DFT results

crystal  system  functional  remark  binding energy of the Co 2p3/2 photoemission line (zero at the Fermi level, calibrated using one measured line) [eV]
clean Co(0001)  surface Co atom (bonded to 9 Co, and to F of the adsorbate; level with the adsorbate-free surface's top heavy atom; one of 6 alike) beside reacted ClF3 (split into Cl (on Co) and 3 × F (on Co)), adsorbed at a surface density of 1.19 × 10¹⁴ per cm²  PBEsol ΔSCF on r²SCAN+rVV10 geometries  its lab check passed, but had no case like this; its calibration, in a metal, may not carry over; other products may be lower; about the mean of a spin-split line  778.18
clean CoSi2(111) with the surface stacking sequence Si/Co/Si  surface Co atom (bonded to 7 Si, and to I of the adsorbate; 0.4 Å below the adsorbate-free surface's top heavy atom) beside intact adsorbed HI, adsorbed at a surface density of 0.91 × 10¹⁴ per cm²  r²SCAN ΔSCF on r²SCAN+rVV10 geometries  its lab check passed, but had no case like this; its calibration, in a metal, may not carry over; at best metastable, as a reacted form is lower  778.23